Calculated properties

HSE predicts that orthorhombic ZrTa2MoS8 (space group No. 25) has a largest on-site spin moment of 0.423 μ_B.
GGA-PBEsol predicts that Mn_Ge in cubic In2Ge2O7 (1 in every 8 substituted) has an energy of substitution of 0.01 eV.
GGA-PBEsol gives rhombohedral LaPdGaAl(11-20) surface (space group No. 160) (d_slab = 4.2 Å) a calculated bandgap of 0.00 eV.
PET-OMat-S (machine-learned potential) predicts that cubic Mn8Co4Si3Ge (space group No. 215) has an isotropic shear modulus μ (Hill approximation) of 108.0 GPa, a Hill-averaged Young's modulus of 274.5 GPa, a maximum zone-centre phonon frequency ω_max of the modelled cell of 346.1 cm⁻¹, an energy of mixing ΔE_mix (reference states: Mn2CoGe and Mn2CoSi, both in space group F-43m) of 3.353 meV per atom, a VRH Poisson's ratio of 0.271 and a longitudinal wave velocity of the polycrystalline aggregate of 6.715 km s⁻¹.
r²SCAN predicts that neutral Va_Zn (site 1 of 2) in tetragonal MnNiZn6 (space group No. 123) (32-atom supercell) has a mean outward displacement of first-shell atoms from the defect site of -0.031 Å and a largest host-atom relaxation distance of 0.077 Å.
GGA-PBEsol predicts that orthorhombic SrAuAg(110) surface (space group No. 62) (d_slab = 6.0 Å) has a density of electronic states g(E) within roughly 0.2 eV on either side of the Fermi level of 0.304 states/eV per atom.
GGA-PBEsol gives neutral Va_Hf (site 1 of 2) in rhombohedral Hf4VC5 (space group No. 166) (vs. pure elements, 30 atoms/cell) a formation energy of 9.62 eV.
r²SCAN gives Cr2Fe5 (space group I4/mmm) a density of electronic states g(E) within roughly 0.4 eV on either side of the Fermi level of 0.742 states/eV per atom, a spin polarization near the Fermi level of 6.60 % and a largest on-site spin moment of 2.744 μ_B.
GGA-PBEsol gives tetragonal Mg4CuZn(100) surface (space group No. 97) (d_slab = 6.5 Å) an E_surf of 1.04 J/m2.
r²SCAN predicts that the (010) surface of double perovskite Ca2FeOsO6 (space group P21/c) (5.5 Å film) (remark: doubtful: the run may have ended in a false, metastable or unconverged electronic or spin state) has a VBM depth below vacuum of 4.61 eV.
LDA gives trigonal KCrS2 (space group No. 164) (remark: doubtful: it includes the strain energy of another functional's geometry) an E_f of -0.93 eV/atom.
AM05 gives triclinic Au2Cu13(100) surface (space group No. 2) (d_slab = 10.7 Å) a calculated bandgap of 0.00 eV.